Calculated properties

* Hf3Rh2In3 [P-62m]: r²SCAN energy of formation -0.6 eV/atom
* Cu2AlBSe4 [I-4]: r²SCAN energy of formation -0.5 eV/atom